Calculations on a surface W atom (bonded to 10 W, and to Br of the adsorbate; level with the adsorbate-free surface's top heavy atom; one of 2 alike) beside intact adsorbed HBr on bare W(110) (coverage 0.88 per nm²) with r2SCAN on r2SCAN+rVV10 geometries (remark: at best metastable, as a reacted form is lower) yield a ground-state Bader charge of W of 0.03 e and a net Bader charge of the core-ionized tungsten atom, core-hole charge included of -0.54 e.